With PET-OMAD-S (machine-learned potential), we obtain for Ga7BN8 (Pm, no. 6) a bulk modulus of 195 GPa.

Calculations on MgZn5S3Se3 (Pm) with MACE-MPA-0 (machine-learned potential) yield a bulk modulus of 59 GPa.